Cu$_{2}$CdSiTe$_{2}$Se$_{2}$ [Fmm2, no. 42] was studied in hybrid DFT (HSE06), where its theoretical minimum direct band gap equals 1.18 eV, its theoretical fundamental gap including spin–orbit effects equals 1.06 eV and its theoretical direct gap E$_{g}$,dir with spin-orbit coupling included equals 1.06 eV. Cs$_{3}$Rb$_{2}$PuF$_{9}$ [P$\bar{3}$m1, no. 164] was studied in hybrid DFT (HSE06), where its theoretical minimum direct band gap equals 3.95 eV. NaCrV$_{2}$O$_{7}$ [C2, no. 5] was studied in r2SCAN+U, where its theoretical minimum direct band gap equals 2.24 eV. Tl$_{2}$Cu$_{2}$MnBr$_{6}$ [C2/m, no. 12] was studied in r2SCAN+U+rVV10, where its theoretical minimum direct band gap equals 2.08 eV and its theoretical fundamental gap including spin–orbit effects equals 1.98 eV. BaHf$_{2}$F$_{10}$ [C2/c, no. 15] was studied in hybrid DFT (HSE06), where its theoretical minimum direct band gap equals 9.09 eV, its theoretical fundamental gap including spin–orbit effects equals 9.07 eV and its theoretical direct gap E$_{g}$,dir with spin-orbit coupling included equals 9.07 eV. BaYMnO$_{4}$ [Pnma, no. 62] was studied in hybrid DFT (HSE06), where its theoretical minimum direct band gap equals 1.99 eV. Within r2SCAN+rVV10, NH$_{4}$BC$_{4}$N$_{4}$ [I4$_{1}$/a, no. 88] is found to have a theoretical minimum direct band gap of 6.60 eV. Within hybrid DFT (HSE06), Sr2MgCl6 [P21/c] is found to have a theoretical minimum direct band gap of 6.97 eV and a theoretical fundamental gap including spin–orbit effects of 6.96 eV. Ba$_{3}$WN$_{4}$ [Pmn2$_{1}$, no. 31] was studied in hybrid DFT (HSE06), where its theoretical minimum direct band gap equals 2.69 eV, its theoretical fundamental gap including spin–orbit effects equals 2.53 eV and its theoretical direct gap E$_{g}$,dir with spin-orbit coupling included equals 2.68 eV. Ni$_{2}$GeF$_{8}$ [C2/m, no. 12] was studied in hybrid DFT (HSE06), where its theoretical minimum direct band gap equals 6.11 eV. Rb$_{2}$NbI$_{5}$Br [I4mm, no. 107] was studied in hybrid DFT (HSE06), where its theoretical minimum direct band gap equals 1.42 eV. Ti$_{2}$SeS$_{3}$ [Pm, no. 6] was studied in hybrid DFT (HSE06), where its theoretical minimum direct band gap equals 0.48 eV, its theoretical fundamental gap including spin–orbit effects equals 0.21 eV and its theoretical direct gap E$_{g}$,dir with spin-orbit coupling included equals 0.43 eV.